DFT results

formula, space group, case, theory, remark, result
"amorphous mixed oxide of indium, gallium and zinc in the atomic proportions 2:1:1", -, "O atom (of a hydroxyl; neighbours Zn at 1.99 Å (which has 4 O), In at 2.23 Å (6 O), In at 2.35 Å (7 O); H at 0.969 Å; 0.97 Å from the defect) at interstitial H (charge -1; as a hydroxyl; nearest metals Zn at 2.3 Å, In at 2.6 Å, In at 2.7 Å, In at 3.0 Å and In at 3.0 Å)", HSE06 on r²SCAN geometries, "such values missed their lab check; a learned potential made the glass; it may ionize in a larger cell; metals trap two of the electrons, and in HSE06 such forms are almost never as stable as charge +1", quadrupole coupling C_Q of ¹⁷O -6.88 MHz; field-gradient asymmetry η 0.44
Mo_Al at the Σ3 (112)[1-10] STGB in CsCl-type NiAl, -, "Al-site substitution at the loosest site, GB area per solute 0.80 nm²", r²SCAN, not checked against measurements, segregation energy from a substitutional site in bulk NiAl (negative if bound) -0.15 eV
"amorphous mixed oxide of indium, gallium and zinc in the atomic proportions 3:1:2", -, "Zn atom (bonded to 4 O; 3.53 Å from the defect) at an O vacancy (charge 0; the missing O was bonded to 2 In and 1 Ga; nearest metals Ga at 1.5 Å, In at 1.8 Å, In at 2.5 Å, Ga at 3.4 Å and Zn at 3.5 Å)", LAK on r²SCAN geometries, such values missed their lab check; a learned potential made the glass, quadrupole coupling C_Q of ⁶⁷Zn 12.4 MHz
gas-phase electron-impact dissociative ionization PbOF2 + e⁻ → F⁺ + PbOF + 2e⁻, -, -, r²SCAN-D4//ωB97X-D3(BJ), not checked against measurements, thermochemical threshold energy at 0 K 19.83 eV
bixbyite In2O3, -, "vacancy-assisted diffusion of substitutional S on O sites, path: the lowest for long-range travel, charge +2", r²SCAN, not checked against measurements, migration barrier 2.47 eV
"amorphous mixed oxide of indium, gallium and zinc in the atomic proportions 1:3:2", -, "O atom (bonded to 2 In and 2 Zn; 3.11 Å from the defect) at interstitial H (charge +1; as a hydroxyl; nearest metals Zn at 2.4 Å, Zn at 2.5 Å, In at 2.6 Å, Ga at 2.6 Å and In at 2.7 Å)", HSE06 on r²SCAN geometries, such values missed their lab check; a learned potential made the glass, quadrupole coupling C_Q of ¹⁷O 1.92 MHz
aqueous [Hf(HO2)2(O2)(OH)2]²⁻, -, "pentagonal bipyramidal, singlet, ligand bound by 4 O and 1 OH, protonated at O and coordinated O; ligand, in any protonation state: peroxide", ωB97M-V/SMD//B3LYP-D4 with 12 explicit outer waters, -, total intrinsic atomic orbital charge on the outer waters -0.66 e
gas-phase dissociation nPrSH⁺ → CH3CH2CH2S⁺ (rearranged) + H, -, parent molecule: 1-propanethiol, ωB97M-V//ωB97X-D3(BJ), not checked against measurements, dissociation energy at 0 K 1.47 eV
gaseous Mo(NMe2), -, name: (dimethylamido)molybdenum, ωB97X-D3(BJ), -, Hirshfeld charge on the Mo atom 0.23 e; Hirshfeld charge on the dimethylamido ligand -0.23 e; Hirshfeld spin population on the Mo atom 4.77; Hirshfeld spin population on the dimethylamido ligand 0.23
otherwise H-passivated 4H-SiC(0001) surface with bilayer-high steps, -, "reaction SiH2Cl2(g) → SiH2Cl* + Cl* (dissociative adsorption) at two neighbouring atoms of a step's edge (bare C and bare C), 2.62 nm² surface cell", r²SCAN+rVV10, not checked against measurements, adsorption energy before reaction (negative if bound) -0.33 eV; reaction energy (from the separated reactants to the product) -1.55 eV
gas-phase dissociation GaBr3(NCMe) → GaBr3 + MeCN, -, NCMe: acetonitrile, r²SCAN-D4//ωB97X-D3(BJ), not checked against measurements, bond dissociation energy at 0 K 0.84 eV
reaction Al(hfac)(CH3)* → Al(CH3)* + hfac* on Al-terminated θ-CuAl2(001), -, hfac: hexafluoroacetylacetonate, rev-vdW-DF2, "this method missed its lab check; the saddle has no imaginary mode on a rigid slab; the barrier may be too low, as DFT didn't follow the whole path", activation barrier from the adsorbed reactant 1.50 eV
tetragonal perovskite PbTiO3, -, "Si(O), site 1b, first coordination shell 1 × Ti, average site–Ti distance 1.76 Å", r²SCAN with HSE06 band edges, a charge may not be stable; a lower state may be missing; such peaks were too low in GaN, emission peak if radiative (hole capture at charge +2) 1.50 eV
slab of Si(100)-(2×1) with each dimer atom capped by one Cl and 3.4 caps per nm² subsequently exchanged for F, -, "recoil ejection of SiF from the surface, COM kick to SiF along the outward normal, 3 Si-Si bonds to slab, group's Si at depth 1.93 Å from topmost atom, A_cell = 1.18 nm², T = 0 K", r²SCAN, this method missed its lab check on differences between elements' cohesive energies, frozen-atom removal energy (to take neutral SiF far away with every atom frozen) 6.31 eV
O interstitial in amorphous In-Ga-O (In:Ga = 1:5), -, "at a site where it rests at charge 0 as a peroxide ion, with O bonded to Ga at 1.88 Å, In at 2.13 Å, and O bonded to Ga at 1.86 Å", r²SCAN, "a learned potential made the glass; not checked against measurements, and a related check on crystals missed; a single hole may be bound too weakly; one site in one model; includes a lasting rearrangement of the glass", effective correlation energy U -0.52 eV
clean Ru(0001) surface, -, "tetrakis(dimethylamido)hafnium adsorbed on a full inhibitor layer of CF3COOH (bound by CF3COOH → C2O2F3* + ½ H2; 6.3 per nm²), 1.57 nm² supercell", rev-vdW-DF2//r²SCAN+rVV10, "not checked against measurements; the adsorbed precursor is ionized, so this holds only at about one per cell", molecular adsorption energy (negative if bound) -0.80 eV
monoclinic HfO2, P21/c, "S on O's site, on the O site with 3 Hf neighbours at a mean 2.08 Å, net spin 1 μB at charge +1 and 0 μB at charge 0", HISS, "it has rearranged away from the named sites; one charge is never the lowest (negative U); such barriers missed their lab check, and real ones can be far lower", classical capture barrier from the configuration-coordinate curves (electron capture at charge +1) 1.23 eV; Marcus capture barrier (electron capture at charge +1) 1.89 eV
ZrN, "Fm-3m, #225", "Ni diffusion by exchange with a vacancy, substitutional on the N site, paired with V_N", RPBE on r²SCAN geometries, not checked against measurements, solute-vacancy binding energy (positive if they attract) 0.04 eV
gas-phase dissociative electron attachment e⁻ + GeCpCl3 → GeCl3 + Cp⁻, -, -, PBE0-D3(BJ)//ωB97X-D3(BJ), not checked against measurements, thermochemical threshold energy at 0 K 0.74 eV
"hydrogenated amorphous silicon, with 10% H (modelled as H12Si108)", -, "reaction Si-Si + HF → Si-F + H-Si of one molecule with one Si-Si bond, at one 2.36 Å bond picked as typical, with the attacked Si bonded to 4 Si, and the leaving Si to 4 Si at angles of 88°, 102° and 111° to the bond", rev-vdW-DF2 on r²SCAN+rVV10 geometries, not checked against measurements; a learned potential made the glass; some cells of the glass have a lower form, energy of the molecule beside the bond before it reacts (relative to the free gas and the empty glass) 0.62 eV
Ti, "P6_3/mmc, #194", "Mo diffusion by exchange with a vacancy, substitutional on the Ti site, paired with V_Ti", PBEsol on r²SCAN geometries, not checked against measurements; a lower path may be missing, migration barrier (in all three dimensions) 0.36 eV; top of the highest hop in which the guest moves (above the lowest guest-vacancy pair) 0.38 eV
an isolated pair of neutral Sr and In atoms, -, "lowest electronic state found, relative to the separate atoms", scalar-relativistic ωB97M-V, not checked against measurements, interaction energy (0.7 Å apart) 942.4 eV; interaction energy (0.8 Å apart) 569.9 eV; interaction energy (0.9 Å apart) 350.2 eV; interaction energy (1 Å apart) 223.2 eV; interaction energy (1.1 Å apart) 147.5 eV; interaction energy (1.2 Å apart) 100.2 eV
Zn substituting for one Si atom at a depth of 4.5 Å in Mo/Si-terminated tetragonal MoSi2(110), -, -, BEEF-vdW on rescaled rev-vdW-DF2 geometries, the same calculation in rev-vdW-DF2 missed its lab check on pure metals, "substitution energy (Zn taken from solid Zn, Si returned to solid Si) 1.26 eV"
the gas-phase dissociative electron attachment e⁻ + FCO → CO + F⁻, -, -, CCSD(T)//ωB97X-D3(BJ), not checked against measurements, thermochemical threshold energy at 0 K -1.94 eV